First-principles data

pristine (111) facet of Rh, ordered monolayer of the phosphonic acid C6H7O3P (R-PO(OH)2 → RPO3H* + ½ H2, R = phenyl)
functional: r2SCAN+rVV10 on rev-vdW-DF2 geometries
remark: this kind of calculation missed its lab check
most favourable monolayer density in terms of energy per molecule (of 3.22, 4.02 and 4.6): 4.02 molecules/nm²

bare RuAl(110), C atom (bonded to O and Co, and to 2 Ru and Al of the surface; one of 2 alike) of intact adsorbed dicobalt hexacarbonyl tert-butylacetylene, coverage 1.00 per nm²
functional: r2SCAN ΔSCF on r2SCAN+rVV10 geometries
remark: not checked against measurements; partly dissociated, with a bond stretched by over 18%; at best metastable, as a reacted form is lower
core-level C 1s binding-energy shift (relative to C bonded to O and Co in gaseous CCTBA, a mean over 6 such atoms, after adding the adsorbate-free surface's work function): -3.14 eV
initial-state part of the C 1s shift (relative to C bonded to O and Co in gaseous CCTBA, a mean over 6 such atoms, after adding the adsorbate-free surface's work function): -0.14 eV
final-state (screening) part of the C 1s shift (relative to C bonded to O and Co in gaseous CCTBA, a mean over 6 such atoms, after adding the adsorbate-free surface's work function): -3.00 eV

reaction Ti(CH3)2Cp2* → Ti(cyclo[CCHCHCHCH])(CH3)2(Cp)* + H* on Si-terminated TiSi(210) (axes b < c < a)
functional: harmonic transition-state theory on RPBE//rev-vdW-DF2
remark: an adsorbate's ring lies on the surface, and has nearly left its metal
lg(k_rev/s⁻¹) at 300 °C, site-normalised, unit coverages: 4.9

gaseous Ti(C5Me5)(OMe)2, name: dimethoxo(pentamethylcyclopentadienyl)titanium
functional: binary-encounter-Bethe (BEB) theory on G0W0 levels//ωB97X-D3(BJ)
remark: not checked against measurements
total ionization cross section at an incident electron energy of 8 eV: 0.163 Å²
total ionization cross section at an incident electron energy of 10 eV: 1.15 Å²
total ionization cross section at an incident electron energy of 12 eV: 2.84 Å²
total ionization cross section at an incident electron energy of 15 eV: 6.69 Å²
total ionization cross section at an incident electron energy of 20 eV: 15.7 Å²
total ionization cross section at an incident electron energy of 30 eV: 28.6 Å²

gaseous GaMe2(O2CH), name: (formato)dimethylgallium
functional: G0W0@ωB97X-D3(BJ)//ωB97X-D3(BJ)
ionization energy of occupied level 1, counted from the highest, degenerate levels grouped: 10.3 eV

w-Zn₀.₆₇Mg₀.₃₃O:Be with Be at 4.17% of cation sites, cell relaxed to zero stress, single Zn₃₀Mg₁₆Be₂O₄₈ SQS, all units switched together via the layered hexagonal phase
functional: r2SCAN+rVV10
average anion displacement during polarization switching, measured against the cations: 1.195 Å
anion effective charge Z_eff averaged over its displacement: -2.00 e

amorphous multicomponent oxide with In, Ga and Zn cations in a mole ratio of 1:4:1, Ga atom (bonded to 4 O at 1.81 to 1.89 Å), quenched, defect-free, sample ID 7
functional: DFT (r2SCAN)
remark: such values missed their lab check; a learned potential made the glass
gallium-71 quadrupolar coupling C_Q: 12.1 MHz
quadrupole asymmetry parameter η: 0.22

Br-terminated Si(111) (one Br per surface Si atom), etch step (*Si)3SiBr + H2O(g) → (*Si)3Si(OH) + HBr(g) (H2O replacing Br), in-plane cell area of 1.15 nm²
functional: transition-state theory on HSE06-D3(BJ)//r2SCAN+rVV10
remark: r2SCAN+rVV10 missed its lab check on barriers; a higher saddle may lie on the way
log10 of the reaction rate per free site in s⁻¹ from the gas phase at 1 Torr and 25 °C: -24.5
log10 of the reaction rate per free site in s⁻¹ from the gas phase at 1 Torr and 250 °C: -13.4
log10 of the reaction rate per free site in s⁻¹ from the gas phase at 1 Torr and 600 °C: -7.4
log10 of the elementary-step rate constant in s⁻¹ from the adsorbed state at T = 25 °C: -18.4

amorphous Al₂O₃ sandwiched between two Pt(111) electrodes, O atom (bonded to 3 Al at 1.78 to 1.84 Å; 4.8 Å into the amorphous Al2O3 from the electrode's outer plane) in a stack
functional: PBEsol ΔSCF on r2SCAN geometries
remark: atoms' shifts narrowly missed their lab check; one small model of the interface; the oxide's binding energies are probably too high
Fermi-level-referenced O 1s binding energy (calibrated with one measured line): 530.86 eV

(101) face of α-cristobalite (SiO₂) bearing 4.9 single silanols (≡Si–OH) per square nanometre, reaction O-AlMeCl* + H2O → O-AlMe(OH)* + HCl (co-reactant's ligand exchange; following O-H* + AlMe2Cl → O-AlMeCl* + CH4; the grafted Al is bonded to one O and one OH of the surface), simulation cell of area 1.63 nm²
functional: HSE06-D3(BJ)//r2SCAN+rVV10 with a CCSD(T) cluster correction
remark: not checked against measurements
reaction energy from separated reactants to separated products: 0.14 eV
reaction energy from isolated reactants to adsorbed products (before desorption): -0.14 eV
desorption energy E_des of the gaseous product: 0.28 eV

adsorbate-free monoclinic ZrO₂(-111), band of the antisymmetric C-H stretch of CH3 bonded to N (the lower in wavenumber of 2 such; one mode per cell) at the reacting site after the step SiMe3(NMe2) → SiMe3* + NMe2*, simulation cell of 1.3 nm²
functional: rev-vdW-DF2
remark: not checked against measurements; the product may have lower forms
surface-normal component of the infrared intensity per cell: 15 km/mol

amorphous In-Zn-O with In:Zn = 1:2, O atom (bonded to 1 In and 3 Zn; 1.79 Å from the defect) at an O vacancy (charge +2; the missing O was bonded to 1 In and 3 Zn; nearest metals Zn at 1.6 Å, Zn at 2.2 Å, Zn at 2.2 Å, In at 3.2 Å and In at 3.3 Å)
functional: LAK on r2SCAN geometries
remark: such values missed their lab check; a learned potential made the glass; includes a lasting rearrangement of the glass
¹⁷O QCC (C_Q): -2.64 MHz

bare MgO(100) surface, surface Mg atom (bonded to 5 O, and to F of the adsorbate; 0.1 Å above the adsorbate-free surface's top heavy atom; one of 4 alike) beside intact adsorbed MoF6, adsorbed at a surface density of 0.71 × 10¹⁴ per cm²
functional: r2SCAN ΔSCF on r2SCAN+rVV10 geometries
remark: its lab check passed, but had no case like this; its calibration, in a metal, may not carry over; a bond of the surface opens
Mg 2p3/2 binding energy (referenced to the vacuum level of the adsorbate-free surface, calibrated to one measured line): 53.89 eV

zinc-blende boron monophosphide, boron monovacancy (V_B), charge state -3
functional: r2SCAN + T-matrix
remark: not checked against measurements; a lower structure may have been missed; this charge state may not be the stable one
lowest resonance frequency of phonon scattering from scattering phase shifts, sharp and broad resonances alike: 6.9 THz

Ir(C2H4)2Cp adsorbed on Ir(211) precovered with 1.6 (Cp) per nm², A = 1.82 nm²
functional: optB88-vdW//rev-vdW-DF2
remark: the same calculation in rev-vdW-DF2 missed its lab check on clean surfaces
formation energy (against Ir(C2H4)2Cp(g)): -2.81 eV
change in adsorption energy relative to the clean surface (positive = weaker binding): 1.93 eV

ferroelectric orthorhombic hafnium dioxide, oxygen self-interstitial complexed with an oxygen self-interstitial, charge -1, spin 1/2, about C1 symmetry, nucleus: O with 1 O at 2.01 Å and 3 Hf at 2.05 to 2.29 Å, part of the defect, 2.01 Å from the atom with the most spin
functional: hybrid DFT (HSE06)
remark: this charge is never the stable one; the electron may be partly the host's own
integrated p spin density inside the atomic PAW sphere: 0.319 electrons